First-principles data

A Cu substitutional on Ta (Cu_{Ta}) in trigonal TaSi2 [#153] (1 in 9) was studied in SevenNet-0 (machine-learned potential), where its substitution energy equals 2.6 eV.
A (100) slab of orthorhombic Ga3PtSr [#63] (12.6 Å film) was studied in DFT (r2SCAN) (remark: doubtful), where its density of states within about 0.2 eV of the Fermi level equals 0.353 states/eV per atom.